Relaxed structures from a DFT study of MoCl5 adsorbed on chlorinated monoclinic HfO2(-111), with 2.3 terminal Cl and 6.9 bridging Cl per nm²

They can include metastable forms and reference structures, such as a clean host or a free molecule. Learned potentials proposed many of the starting structures, and made any amorphous part.

A slab (Cl29Hf36MoO60, net moment 1 μB), relaxed in r2SCAN+rVV10 with the first 42 atoms held:
126
Lattice="11.8704 0 0 -4.9449 11.0328 0 0 0 32" pbc="T T F"
Cl 4.511 2.11 5
Cl -1.092 5.788 5.001
Cl 5.171 9.465 5
Cl -0.351 2.509 5.469
Cl 5.913 6.187 5.468
Cl 0.31 9.863 5.469
Cl 7.944 3.608 5.684
Cl 2.34 7.286 5.684
Cl -3.265 10.963 5.684
Cl 7.888 0.628 5.99
Cl 2.283 4.305 5.99
Cl -3.322 7.982 5.99
O 10.39 0.469 7.192
Hf 9.594 2.335 7.177
O 4.785 4.146 7.191
Hf 3.989 6.012 7.177
O -0.821 7.824 7.192
Hf -1.616 9.69 7.177
Hf 3.752 2.41 7.281
Hf -1.853 6.087 7.281
Hf 4.412 9.765 7.281
O 4.139 0.48 7.472
O -1.466 4.158 7.473
O 4.799 7.835 7.473
Hf 6.124 0.074 7.667
Hf 0.519 3.752 7.667
Hf 6.784 7.429 7.666
O 1.78 2.051 7.759
O 8.045 5.729 7.76
O 2.44 9.406 7.759
Hf 0.452 0.42 7.875
Hf 6.717 4.098 7.874
Hf 1.112 7.775 7.874
O 5.896 2.092 8.122
O 0.29 5.77 8.122
O 6.556 9.447 8.122
O -0.585 2.196 8.509
O 5.681 5.873 8.509
O 0.076 9.551 8.509
O 8.383 2.891 8.671
O 2.777 6.569 8.671
O -2.828 10.246 8.671
O 3.763 2.921 9.39
O -1.847 6.602 9.387
O 4.419 10.275 9.387
O 6.625 0.19 9.747
O 1.02 3.868 9.745
O 7.282 7.545 9.748
O 0.229 0.289 9.985
O 6.494 3.966 9.986
O 0.891 7.645 9.986
Hf 5.446 2.027 10.276
Hf -0.171 5.714 10.284
Hf 6.099 9.387 10.283
O -1.413 4.088 10.447
O 4.194 0.411 10.451
O 4.85 7.762 10.453
Hf -0.274 2.313 10.621
Hf 5.991 5.993 10.625
Hf 0.387 9.671 10.629
Hf 8.528 3.48 10.666
Hf 2.921 7.154 10.67
Hf -2.682 10.833 10.668
O 9.672 1.692 10.825
O 4.065 5.363 10.836
O -1.536 9.048 10.828
Hf 8.432 0.06 10.982
Hf 2.812 3.74 10.973
Hf -2.782 7.42 10.982
O 1.758 1.819 11.291
O 8.019 5.502 11.294
O 2.414 9.172 11.302
O 7.239 1.909 11.513
O 1.629 5.585 11.517
O -3.969 9.266 11.512
O 4.499 2.837 11.886
O -1.109 6.525 11.882
O 5.156 10.199 11.879
O -0.113 2.91 12.634
O 6.133 6.574 12.647
O 0.532 10.264 12.65
O 8.85 3.592 12.744
O 3.243 7.249 12.754
O -2.36 10.947 12.751
O 7.976 0.002 13.145
O 2.379 3.677 13.136
O -3.238 7.359 13.146
Hf 1.546 1.673 13.412
Hf 7.817 5.36 13.412
Hf 2.206 9.033 13.419
O 0.205 0.057 13.493
O 6.477 3.742 13.481
O 0.869 7.413 13.51
Hf 7.742 2.023 13.567
Hf 2.125 5.699 13.572
Hf -3.478 9.381 13.575
O 9.726 1.624 13.787
O -1.491 8.981 13.806
Hf 4.513 3.353 13.935
O 4.106 5.285 13.858
Hf -1.103 7.052 13.998
Hf 5.16 10.725 13.99
O 3.457 1.633 14.142
Hf -1.349 3.447 14.126
O -2.136 5.311 14.11
Hf 4.911 7.118 14.148
O 4.128 8.982 14.1
Hf -0.694 10.799 14.158
Cl 5.98 1.509 15.249
Cl 0.386 5.14 15.269
Cl 6.637 8.818 15.264
Cl 0.3 2.161 15.593
Cl 6.582 5.836 15.609
Cl 0.989 9.55 15.607
Cl 8.603 3.26 15.792
Cl 2.974 6.958 15.811
Cl -2.663 10.603 15.785
Cl 3.711 3.697 16.3
Cl -1.809 7.35 16.287
Cl 4.424 11.03 16.271
Cl 4.545 0.634 18.185
Cl 6.25 3.37 18.304
Cl 1.909 2.451 18.669
Mo 4.131 2.821 18.919
Cl 3.731 5.016 19.504
Cl 4.435 2.217 21.042

A slab (Cl29Hf36MoO60, net moment 1 μB), relaxed in r2SCAN+rVV10 with the first 42 atoms held:
126
Lattice="11.8704 0 0 -4.9449 11.0328 0 0 0 32" pbc="T T F"
Cl 4.511 2.11 5
Cl -1.092 5.788 5.001
Cl 5.171 9.465 5
Cl -0.351 2.509 5.469
Cl 5.913 6.187 5.468
Cl 0.31 9.863 5.469
Cl 7.944 3.608 5.684
Cl 2.34 7.286 5.684
Cl -3.265 10.963 5.684
Cl 7.888 0.628 5.99
Cl 2.283 4.305 5.99
Cl -3.322 7.982 5.99
O 10.39 0.469 7.192
Hf 9.594 2.335 7.177
O 4.785 4.146 7.191
Hf 3.989 6.012 7.177
O -0.821 7.824 7.192
Hf -1.616 9.69 7.177
Hf 3.752 2.41 7.281
Hf -1.853 6.087 7.281
Hf 4.412 9.765 7.281
O 4.139 0.48 7.472
O -1.466 4.158 7.473
O 4.799 7.835 7.473
Hf 6.124 0.074 7.667
Hf 0.519 3.752 7.667
Hf 6.784 7.429 7.666
O 1.78 2.051 7.759
O 8.045 5.729 7.76
O 2.44 9.406 7.759
Hf 0.452 0.42 7.875
Hf 6.717 4.098 7.874
Hf 1.112 7.775 7.874
O 5.896 2.092 8.122
O 0.29 5.77 8.122
O 6.556 9.447 8.122
O -0.585 2.196 8.509
O 5.681 5.873 8.509
O 0.076 9.551 8.509
O 8.383 2.891 8.671
O 2.777 6.569 8.671
O -2.828 10.246 8.671
O 3.759 2.921 9.389
O -1.845 6.599 9.388
O 4.42 10.277 9.389
O 6.624 0.19 9.748
O 1.018 3.868 9.748
O 7.284 7.546 9.747
O 0.23 0.29 9.986
O 6.495 3.965 9.985
O 0.889 7.644 9.986
Hf 5.438 2.033 10.284
Hf -0.166 5.709 10.284
Hf 6.098 9.387 10.284
O 4.851 7.764 10.449
O 4.192 0.409 10.451
O -1.414 4.087 10.451
Hf -0.273 2.315 10.623
Hf 5.991 5.993 10.622
Hf 0.388 9.67 10.622
Hf 8.528 3.475 10.666
Hf 2.922 7.155 10.667
Hf -2.682 10.833 10.666
O 9.672 1.691 10.83
O 4.067 5.369 10.827
O -1.538 9.046 10.829
Hf 8.43 0.06 10.983
Hf 2.825 3.739 10.982
Hf -2.782 7.418 10.979
O 1.755 1.82 11.296
O 8.02 5.496 11.292
O 2.415 9.175 11.297
O 7.239 1.906 11.518
O 1.633 5.586 11.515
O -3.972 9.265 11.515
O 4.497 2.844 11.884
O -1.11 6.519 11.884
O 5.157 10.197 11.885
O -0.124 2.904 12.644
O 6.14 6.583 12.64
O 0.538 10.26 12.642
O -2.364 10.942 12.75
O 8.845 3.584 12.751
O 3.239 7.264 12.75
O 7.976 -0.001 13.149
O 2.369 3.679 13.148
O -3.234 7.356 13.141
Hf 1.548 1.678 13.413
Hf 7.812 5.355 13.406
Hf 2.207 9.03 13.415
O 0.208 0.06 13.509
O 6.474 3.732 13.506
O 0.863 7.413 13.502
Hf 7.731 2.021 13.571
Hf 2.125 5.701 13.573
Hf -3.479 9.379 13.568
O 9.715 1.621 13.815
O 4.111 5.3 13.806
O -1.495 8.978 13.812
Hf 4.502 3.371 13.993
Hf -1.109 7.046 13.987
Hf 5.161 10.723 13.998
O 3.466 1.63 14.113
Hf -1.355 3.443 14.138
O -2.146 5.306 14.117
Hf 4.911 7.121 14.139
O 4.123 8.983 14.12
Hf -0.692 10.799 14.135
Cl 5.988 1.465 15.268
Cl 0.372 5.149 15.267
Cl 6.65 8.816 15.258
Cl 0.317 2.171 15.608
Cl 6.583 5.837 15.591
Cl 0.969 9.52 15.607
Cl 8.596 3.256 15.822
Cl 2.965 6.933 15.794
Cl -2.619 10.623 15.805
Cl 3.795 3.671 16.291
Cl -1.841 7.346 16.289
Cl 4.467 11.013 16.299
Cl 5.263 7.483 18.404
Cl -4.165 9.498 18.664
Cl 7.879 5.576 18.826
Mo 7.231 7.537 19.631
Cl -2.731 7.744 20.899
Cl 6.006 7.596 21.498

A slab (Cl29Hf36MoO60, net moment 1 μB), relaxed in r2SCAN+rVV10 with the first 42 atoms held:
126
Lattice="11.8704 0 0 -4.9449 11.0328 0 0 0 32" pbc="T T F"
Cl 4.511 2.11 5
Cl -1.092 5.788 5.001
Cl 5.171 9.465 5
Cl -0.351 2.509 5.469
Cl 5.913 6.187 5.468
Cl 0.31 9.863 5.469
Cl 7.944 3.608 5.684
Cl 2.34 7.286 5.684
Cl -3.265 10.963 5.684
Cl 7.888 0.628 5.99
Cl 2.283 4.305 5.99
Cl -3.322 7.982 5.99
O 10.39 0.469 7.192
Hf 9.594 2.335 7.177
O 4.785 4.146 7.191
Hf 3.989 6.012 7.177
O -0.821 7.824 7.192
Hf -1.616 9.69 7.177
Hf 3.752 2.41 7.281
Hf -1.853 6.087 7.281
Hf 4.412 9.765 7.281
O 4.139 0.48 7.472
O -1.466 4.158 7.473
O 4.799 7.835 7.473
Hf 6.124 0.074 7.667
Hf 0.519 3.752 7.667
Hf 6.784 7.429 7.666
O 1.78 2.051 7.759
O 8.045 5.729 7.76
O 2.44 9.406 7.759
Hf 0.452 0.42 7.875
Hf 6.717 4.098 7.874
Hf 1.112 7.775 7.874
O 5.896 2.092 8.122
O 0.29 5.77 8.122
O 6.556 9.447 8.122
O -0.585 2.196 8.509
O 5.681 5.873 8.509
O 0.076 9.551 8.509
O 8.383 2.891 8.671
O 2.777 6.569 8.671
O -2.828 10.246 8.671
O 3.763 2.92 9.39
O -1.847 6.602 9.387
O 4.419 10.274 9.387
O 6.625 0.19 9.747
O 1.02 3.868 9.745
O 7.282 7.545 9.748
O 0.229 0.289 9.985
O 6.494 3.966 9.986
O 0.891 7.645 9.986
Hf 5.446 2.027 10.276
Hf -0.171 5.714 10.284
Hf 6.099 9.387 10.283
O -1.413 4.088 10.447
O 4.194 0.411 10.451
O 4.85 7.762 10.453
Hf -0.274 2.313 10.621
Hf 5.991 5.993 10.625
Hf 0.387 9.671 10.629
Hf 8.528 3.48 10.666
Hf 2.921 7.154 10.67
Hf -2.682 10.833 10.668
O 9.672 1.692 10.825
O 4.065 5.363 10.836
O -1.536 9.048 10.828
Hf 8.432 0.06 10.982
Hf 2.812 3.739 10.973
Hf -2.782 7.42 10.982
O 1.758 1.819 11.291
O 8.019 5.502 11.294
O 2.414 9.172 11.302
O 7.239 1.909 11.513
O 1.629 5.585 11.517
O -3.969 9.265 11.512
O 4.499 2.838 11.886
O -1.109 6.525 11.882
O 5.156 10.199 11.879
O -0.113 2.91 12.634
O 6.132 6.573 12.648
O 0.532 10.264 12.65
O 8.85 3.592 12.744
O 3.243 7.249 12.754
O -2.36 10.947 12.751
O 7.976 0.002 13.145
O 2.379 3.676 13.136
O -3.238 7.359 13.146
Hf 1.546 1.673 13.412
Hf 7.817 5.36 13.412
Hf 2.206 9.033 13.419
O 0.205 0.057 13.493
O 6.477 3.742 13.481
O 0.869 7.413 13.51
Hf 7.742 2.023 13.567
Hf 2.125 5.699 13.572
Hf -3.478 9.381 13.575
O 9.726 1.624 13.787
O -1.491 8.981 13.806
Hf 4.513 3.353 13.935
O 4.106 5.284 13.859
Hf -1.103 7.051 13.998
Hf 5.16 10.725 13.99
O 3.457 1.633 14.141
Hf -1.349 3.447 14.126
O -2.136 5.311 14.11
Hf 4.911 7.117 14.149
O 4.128 8.982 14.101
Hf -0.694 10.799 14.158
Cl 5.981 1.509 15.248
Cl 0.386 5.14 15.269
Cl 6.637 8.817 15.265
Cl 0.3 2.161 15.592
Cl 6.582 5.836 15.609
Cl 0.99 9.551 15.606
Cl 8.602 3.26 15.792
Cl 2.974 6.958 15.812
Cl -2.663 10.604 15.785
Cl 3.711 3.693 16.301
Cl -1.81 7.35 16.287
Cl 4.423 11.03 16.271
Cl 4.564 0.636 18.18
Cl 6.246 3.384 18.306
Cl 1.91 2.433 18.664
Mo 4.129 2.818 18.915
Cl 3.717 5.011 19.498
Cl 4.427 2.213 21.04

A slab (Cl29Hf36MoO60, net moment 1 μB), relaxed in r2SCAN+rVV10 with the first 42 atoms held:
126
Lattice="11.8704 0 0 -4.9449 11.0328 0 0 0 32" pbc="T T F"
Cl 4.511 2.11 5
Cl -1.092 5.788 5.001
Cl 5.171 9.465 5
Cl -0.351 2.509 5.469
Cl 5.913 6.187 5.468
Cl 0.31 9.863 5.469
Cl 7.944 3.608 5.684
Cl 2.34 7.286 5.684
Cl -3.265 10.963 5.684
Cl 7.888 0.628 5.99
Cl 2.283 4.305 5.99
Cl -3.322 7.982 5.99
O 10.39 0.469 7.192
Hf 9.594 2.335 7.177
O 4.785 4.146 7.191
Hf 3.989 6.012 7.177
O -0.821 7.824 7.192
Hf -1.616 9.69 7.177
Hf 3.752 2.41 7.281
Hf -1.853 6.087 7.281
Hf 4.412 9.765 7.281
O 4.139 0.48 7.472
O -1.466 4.158 7.473
O 4.799 7.835 7.473
Hf 6.124 0.074 7.667
Hf 0.519 3.752 7.667
Hf 6.784 7.429 7.666
O 1.78 2.051 7.759
O 8.045 5.729 7.76
O 2.44 9.406 7.759
Hf 0.452 0.42 7.875
Hf 6.717 4.098 7.874
Hf 1.112 7.775 7.874
O 5.896 2.092 8.122
O 0.29 5.77 8.122
O 6.556 9.447 8.122
O -0.585 2.196 8.509
O 5.681 5.873 8.509
O 0.076 9.551 8.509
O 8.383 2.891 8.671
O 2.777 6.569 8.671
O -2.828 10.246 8.671
O 3.758 2.924 9.387
O -1.846 6.597 9.387
O 4.423 10.275 9.39
O 6.626 0.19 9.746
O 1.017 3.868 9.748
O 7.285 7.545 9.746
O 0.228 0.288 9.986
O 6.496 3.968 9.986
O 0.889 7.644 9.985
Hf 5.435 2.036 10.284
Hf -0.166 5.71 10.283
Hf 6.106 9.382 10.276
O 4.192 0.41 10.447
O -1.415 4.085 10.453
O 4.855 7.766 10.451
Hf -0.274 2.315 10.625
Hf 5.992 5.994 10.629
Hf 0.386 9.668 10.621
Hf 8.527 3.476 10.67
Hf 2.923 7.155 10.668
Hf -2.682 10.835 10.666
O 9.671 1.686 10.836
O 4.069 5.371 10.828
O -1.539 9.048 10.825
Hf 8.418 0.062 10.973
Hf 2.823 3.743 10.982
Hf -2.779 7.415 10.982
O 1.754 1.824 11.294
O 8.019 5.495 11.302
O 2.418 9.175 11.291
O 7.235 1.907 11.517
O 1.636 5.588 11.513
O -3.971 9.264 11.513
O 4.496 2.847 11.882
O -1.109 6.521 11.879
O 5.159 10.192 11.886
O -0.133 2.896 12.648
O 6.138 6.586 12.65
O 0.547 10.265 12.634
O -2.361 10.947 12.744
O 8.848 3.571 12.754
O 3.245 7.27 12.752
O 7.984 -0.001 13.136
O 2.367 3.682 13.146
O -3.235 7.357 13.145
Hf 1.551 1.683 13.412
Hf 7.812 5.355 13.419
Hf 2.206 9.028 13.412
O 0.212 0.064 13.481
O 6.474 3.736 13.51
O 0.865 7.412 13.493
Hf 7.73 2.022 13.572
Hf 2.127 5.703 13.575
Hf -3.468 9.378 13.567
O 4.114 5.303 13.806
O -1.484 8.979 13.786
O 9.711 1.607 13.858
Hf 5.173 10.708 13.936
Hf 4.502 3.374 13.998
Hf -1.105 7.048 13.99
O 3.469 1.633 14.109
Hf -1.354 3.44 14.149
O -2.137 5.304 14.101
O 4.117 8.988 14.142
Hf -0.689 10.803 14.126
Hf 4.911 7.121 14.158
Cl 6.641 8.863 15.248
Cl 5.991 1.462 15.269
Cl 0.371 5.14 15.265
Cl 0.317 2.159 15.609
Cl 6.594 5.872 15.607
Cl 0.961 9.516 15.592
Cl 8.579 3.28 15.812
Cl 2.943 6.925 15.785
Cl -2.607 10.616 15.792
Cl 9.319 0.02 16.301
Cl 3.796 3.672 16.287
Cl -1.841 7.352 16.271
Cl 5.209 7.984 18.186
Cl 6.913 10.72 18.301
Cl 2.573 9.804 18.666
Mo 4.795 10.171 18.918
Cl 9.342 1.334 19.508
Cl 5.098 9.565 21.041

A slab (Cl29Hf36MoO60, net moment 1 μB), relaxed in r2SCAN+rVV10 with the first 42 atoms held:
126
Lattice="11.8704 0 0 -4.9449 11.0328 0 0 0 32" pbc="T T F"
Cl 4.511 2.11 5
Cl -1.092 5.788 5.001
Cl 5.171 9.465 5
Cl -0.351 2.509 5.469
Cl 5.913 6.187 5.468
Cl 0.31 9.863 5.469
Cl 7.944 3.608 5.684
Cl 2.34 7.286 5.684
Cl -3.265 10.963 5.684
Cl 7.888 0.628 5.99
Cl 2.283 4.305 5.99
Cl -3.322 7.982 5.99
O 10.39 0.469 7.192
Hf 9.594 2.335 7.177
O 4.785 4.146 7.191
Hf 3.989 6.012 7.177
O -0.821 7.824 7.192
Hf -1.616 9.69 7.177
Hf 3.752 2.41 7.281
Hf -1.853 6.087 7.281
Hf 4.412 9.765 7.281
O 4.139 0.48 7.472
O -1.466 4.158 7.473
O 4.799 7.835 7.473
Hf 6.124 0.074 7.667
Hf 0.519 3.752 7.667
Hf 6.784 7.429 7.666
O 1.78 2.051 7.759
O 8.045 5.729 7.76
O 2.44 9.406 7.759
Hf 0.452 0.42 7.875
Hf 6.717 4.098 7.874
Hf 1.112 7.775 7.874
O 5.896 2.092 8.122
O 0.29 5.77 8.122
O 6.556 9.447 8.122
O -0.585 2.196 8.509
O 5.681 5.873 8.509
O 0.076 9.551 8.509
O 8.383 2.891 8.671
O 2.777 6.569 8.671
O -2.828 10.246 8.671
O 3.76 2.921 9.389
O -1.846 6.598 9.389
O 4.42 10.277 9.388
O 6.624 0.191 9.748
O 1.019 3.868 9.748
O 7.284 7.545 9.747
O 0.23 0.289 9.986
O 6.495 3.966 9.986
O 0.889 7.644 9.986
Hf 5.438 2.032 10.284
Hf -0.167 5.71 10.284
Hf 6.098 9.388 10.284
O 4.191 0.409 10.451
O -1.413 4.087 10.453
O 4.852 7.764 10.451
Hf -0.273 2.315 10.623
Hf 5.993 5.992 10.622
Hf 0.388 9.67 10.622
Hf 8.527 3.476 10.668
Hf 2.923 7.154 10.667
Hf -2.683 10.832 10.667
O 9.672 1.692 10.828
O 4.067 5.369 10.827
O -1.538 9.046 10.828
Hf 8.429 0.062 10.982
Hf 2.825 3.739 10.982
Hf -2.782 7.417 10.981
O 1.755 1.819 11.296
O 8.021 5.497 11.296
O 2.415 9.175 11.294
O 7.238 1.908 11.518
O 1.633 5.585 11.517
O -3.973 9.264 11.517
O 4.497 2.844 11.885
O -1.109 6.521 11.884
O 5.157 10.2 11.883
O -0.123 2.904 12.643
O 6.144 6.581 12.642
O 0.537 10.261 12.64
O 3.241 7.262 12.749
O 8.843 3.585 12.752
O -2.366 10.94 12.751
O 7.974 0 13.146
O 2.37 3.678 13.147
O -3.235 7.356 13.145
Hf 1.547 1.677 13.413
Hf 7.812 5.354 13.412
Hf 2.21 9.032 13.41
O 0.208 0.058 13.509
O 6.473 3.734 13.511
O 0.868 7.412 13.505
Hf 7.73 2.021 13.575
Hf 2.128 5.7 13.572
Hf -3.479 9.377 13.572
O 9.715 1.622 13.808
O 4.113 5.299 13.806
O -1.494 8.977 13.81
Hf 4.499 3.369 13.994
Hf -1.105 7.046 13.987
Hf 5.16 10.725 13.993
O 3.465 1.628 14.112
Hf -1.355 3.443 14.137
O -2.142 5.306 14.113
Hf 4.913 7.121 14.136
O 4.127 8.983 14.109
Hf -0.692 10.798 14.135
Cl 5.983 1.468 15.273
Cl 0.377 5.148 15.264
Cl 6.646 8.822 15.268
Cl 0.312 2.17 15.608
Cl 6.577 5.844 15.607
Cl 0.977 9.521 15.597
Cl 8.592 3.259 15.813
Cl 2.986 6.941 15.803
Cl -2.621 10.617 15.809
Cl 3.765 3.667 16.286
Cl -1.837 7.343 16.284
Cl 4.437 11.018 16.286
Cl 0.868 6.286 18.612
Cl -0.64 9.968 18.755
Cl 2.375 9.045 18.851
Mo 0.4 8.204 19.687
Cl -1.68 7.336 20.14
Cl 1.002 8.386 21.802

A slab (Cl29Hf36MoO60, net moment 1 μB), relaxed in r2SCAN+rVV10 with the first 42 atoms held:
126
Lattice="11.8704 0 0 -4.9449 11.0328 0 0 0 32" pbc="T T F"
Cl 4.511 2.11 5
Cl -1.092 5.788 5.001
Cl 5.171 9.465 5
Cl -0.351 2.509 5.469
Cl 5.913 6.187 5.468
Cl 0.31 9.863 5.469
Cl 7.944 3.608 5.684
Cl 2.34 7.286 5.684
Cl -3.265 10.963 5.684
Cl 7.888 0.628 5.99
Cl 2.283 4.305 5.99
Cl -3.322 7.982 5.99
O 10.39 0.469 7.192
Hf 9.594 2.335 7.177
O 4.785 4.146 7.191
Hf 3.989 6.012 7.177
O -0.821 7.824 7.192
Hf -1.616 9.69 7.177
Hf 3.752 2.41 7.281
Hf -1.853 6.087 7.281
Hf 4.412 9.765 7.281
O 4.139 0.48 7.472
O -1.466 4.158 7.473
O 4.799 7.835 7.473
Hf 6.124 0.074 7.667
Hf 0.519 3.752 7.667
Hf 6.784 7.429 7.666
O 1.78 2.051 7.759
O 8.045 5.729 7.76
O 2.44 9.406 7.759
Hf 0.452 0.42 7.875
Hf 6.717 4.098 7.874
Hf 1.112 7.775 7.874
O 5.896 2.092 8.122
O 0.29 5.77 8.122
O 6.556 9.447 8.122
O -0.585 2.196 8.509
O 5.681 5.873 8.509
O 0.076 9.551 8.509
O 8.383 2.891 8.671
O 2.777 6.569 8.671
O -2.828 10.246 8.671
O 3.763 2.921 9.39
O -1.847 6.602 9.387
O 4.419 10.275 9.387
O 6.625 0.19 9.747
O 1.021 3.868 9.745
O 7.282 7.545 9.748
O 0.229 0.289 9.985
O 6.494 3.966 9.986
O 0.891 7.645 9.986
Hf 5.446 2.027 10.276
Hf -0.171 5.714 10.284
Hf 6.099 9.387 10.283
O -1.412 4.088 10.447
O 4.194 0.411 10.451
O 4.85 7.762 10.453
Hf -0.274 2.313 10.621
Hf 5.991 5.993 10.624
Hf 0.387 9.671 10.629
Hf 8.528 3.48 10.666
Hf 2.922 7.154 10.67
Hf -2.682 10.832 10.668
O 9.672 1.692 10.825
O 4.065 5.363 10.835
O -1.536 9.048 10.828
Hf 8.432 0.06 10.982
Hf 2.812 3.74 10.973
Hf -2.782 7.42 10.982
O 1.758 1.819 11.291
O 8.019 5.502 11.294
O 2.414 9.172 11.302
O 7.24 1.909 11.513
O 1.629 5.585 11.517
O -3.969 9.266 11.512
O 4.499 2.838 11.886
O -1.109 6.525 11.882
O 5.156 10.199 11.879
O -0.113 2.91 12.634
O 6.133 6.574 12.647
O 0.532 10.264 12.649
O 8.85 3.592 12.744
O 3.243 7.249 12.754
O -2.36 10.947 12.751
O 7.976 0.002 13.145
O 2.379 3.677 13.136
O -3.238 7.359 13.146
Hf 1.546 1.673 13.412
Hf 7.817 5.36 13.412
Hf 2.206 9.033 13.419
O 0.205 0.057 13.493
O 6.478 3.742 13.481
O 0.869 7.413 13.51
Hf 7.742 2.023 13.567
Hf 2.125 5.699 13.572
Hf -3.478 9.381 13.575
O 9.726 1.624 13.787
O -1.491 8.981 13.806
Hf 4.513 3.353 13.935
O 4.106 5.285 13.858
Hf -1.103 7.051 13.998
Hf 5.16 10.725 13.99
O 3.457 1.633 14.14
Hf -1.349 3.447 14.126
O -2.136 5.311 14.11
Hf 4.911 7.117 14.148
O 4.128 8.982 14.1
Hf -0.694 10.799 14.157
Cl 5.98 1.508 15.248
Cl 0.386 5.14 15.269
Cl 6.637 8.817 15.264
Cl 0.301 2.161 15.592
Cl 6.582 5.836 15.609
Cl 0.989 9.55 15.606
Cl 8.603 3.26 15.792
Cl 2.974 6.958 15.811
Cl -2.662 10.604 15.785
Cl 3.712 3.696 16.3
Cl -1.811 7.35 16.287
Cl 4.424 11.029 16.271
Cl 4.555 0.627 18.188
Cl 6.249 3.372 18.305
Cl 1.913 2.434 18.664
Mo 4.133 2.814 18.919
Cl 3.719 5.005 19.508
Cl 4.441 2.212 21.043
